Compound & Space group & Case & Theory & Remark & Result \\
\hline
AlCsO$_2$ & I4$_1$/amd & Ge substitutional on Al (Ge$_{Al}$), (001)-oriented, in-plane biaxial strain of -1%, 1 of 8 sites doped & PBEsol & - & lattice constant a 5.685 Å; lattice constant c 8.412 Å; mean distance from the doped site to its 4 nearest neighbours 1.872 Å; change in volume per atom 2.198 % \\
CN$_2$Nb$_2$Ti(010) & Imm2 & 6.5 Å thick & PBE & - & density of states within about 0.2 eV of the Fermi level 0.365 states/eV per atom \\
Ca2MgCdN2I2 & Cmm2 & neutral Mg-on-Cd antisite, 32-atom cell, from the pure elements & PBE & doubtful: it includes the strain energy of another functional's geometry & formation energy -1.3 eV \\
Ba4Zr2SnPbO12 & I4/mmm & - & HSE06@PBE & - & calculated band gap 2.8 eV \\
TiNiGe & Pnma & - & BLYP & doubtful: it includes the strain energy of another functional's geometry & formation energy -0.5 eV/atom \\
HfS$_4$Zr & P2/m & sheet, 2-layer stack & PBEsol & - & ionization energy 6.3 eV \\
LaNiSi(100) & I4$_1$md & 6.3 Å thick & PET-OMat-S (machine-learned potential) & - & surface energy 1.2 J/m2 \\
antifluorite Ir$_2$P(111) & - & 16.1 Å thick & rev-vdW-DF2 & - & work function 5.3 eV \\
LaO$_6$Sc$_2$Y & Pmn2$_1$ & - & PBEsol & - & mean distance from Y to its 8 nearest neighbours 2.484 Å \\
ilmenite-type AsLiO$_3$ & - & N substitutional on O (N$_{O}$), 1 in every 24 substituted & r2SCAN & - & net spin moment of the cell 1 μB; largest spin moment on one atom 0.614 μB \\
MoVTe4 & P-6m2 & neutral Mo vacancy, 24-atom cell, from the pure elements & LDA & doubtful: it includes the strain energy of another functional's geometry & formation energy 3.0 eV \\
GaAlP2 & R3m & - & GFN1-xTB (tight binding) & - & elastic constant C44 33.32 GPa \\
N$_5$Nb$_4$Ti & I4/mmm & W substitutional on Nb (W$_{Nb}$) (site 1 of 2), 1 in every 20 substituted & r2SCAN & - & lattice constant a 3.077 Å; lattice constant c 22.15 Å; mean distance from the doped site to its 6 nearest neighbours 2.202 Å; change in volume per atom -0.229 % \\
Rh & - & (111) film, about 11 Å thick, with Au for the outermost Rh & LDA & - & density of states within about 0.2 eV of the Fermi level 1.135 states/eV per atom \\
Al$_2$BiO$_6$Y & R32 & Ti substitutional on Y (Ti$_{Y}$), 1 in every 4 substituted & PBE & - & largest spin moment on one atom 0.907 μB \\
Pb2SeTe & R-3m & (11-20) surface, 9.0 Å film & PBEsol & - & ionization energy 4.8 eV \\